DFT results

When N/Mo(100) with 1.3 N atoms nm⁻² adsorbed on the originally clean surface (in-plane supercell area: 0.79 nm2) is calculated with r²SCAN+rVV10 (remark: from a provisional projection; r2SCAN+rVV10's magnetism here may be an artefact), the ⟨ICOHP⟩ of N–Mo bonds, added N bound to 5 Mo is -3.33 eV and the mean ICOBI per N–Mo bond, added N with 5 Mo neighbors is 0.49.